When rhombohedral Cd₃CoC₄O₁₂ (R-3, rhombohedral) is calculated with PBE+U, the V/N is 11 Å³/atom. When orthorhombic Y-Cu-Ni compound YCuNi₄ (Cmmm, orthorhombic) is calculated with PBE, the V/N is 14 Å³/atom.